Simulation summary

* NbW3 in P42/mmc: HSE06 density of states within about 0.4 eV of the Fermi level 0.527 states/eV per atom
* Hf₆CN₅ in P2/m, neutral nitrogen vacancy (site 1 of 3), 24-atom cell: LDA density of states within about 0.4 eV of the Fermi level 0.303 states/eV per atom
* Ba₂Ti₆O₁₃ in C2/m, yttrium substitutional on titanium (site 3 of 3), 1 in 12: vdW-DF-cx density of states within about 0.4 eV of the Fermi level 0.297 states/eV per atom
* Cu₄In₃Sn in Pmm2, gallium substitutional on indium (site 2 of 3), 1 in 12: r2SCAN density of states within about 0.4 eV of the Fermi level 0.287 states/eV per atom
* L12 TiPd₃, silicon substitutional on palladium, 1 in 24: LDA density of states within about 0.4 eV of the Fermi level 1.103 states/eV per atom
* NbCo4Ni in F-43m, W substituting for Nb, 1 in 4: r2SCAN+rVV10 density of states within about 0.4 eV of the Fermi level 1.036 states/eV per atom, spin polarisation near the Fermi level -55.87 %, net spin moment of the cell 24.5 μB, largest spin moment on one atom 1.771 μB
* 6R-TaS₂, tin substitutional on tantalum (site 2 of 2), 1 in 8: r2SCAN density of states within about 0.4 eV of the Fermi level 0.412 states/eV per atom
* ordered SrCuSi₀.₅Ge₁.₅ in Pm: HSE06 density of states within about 0.4 eV of the Fermi level 0.256 states/eV per atom
* SrCa₂Cu₉ in C2/m, iron substitutional on copper (site 2 of 3), 1 in 27: WC density of states within about 0.4 eV of the Fermi level 0.495 states/eV per atom, spin polarisation near the Fermi level -13.34 %, net spin moment of the cell 2.448 μB, largest spin moment on one atom 2.484 μB
* Y₂BiO₂ in I4/mmm: LDA density of states within about 0.4 eV of the Fermi level 0.128 states/eV per atom
* Fe4Pt3Ni5 in Amm2: HSE06 density of states within about 0.4 eV of the Fermi level 0.273 states/eV per atom, spin polarisation near the Fermi level -43.07 %, largest spin moment on one atom 3.538 μB
* Y₃Ni₇Ge₄ in C2/m: r2SCAN density of states within about 0.4 eV of the Fermi level 0.660 states/eV per atom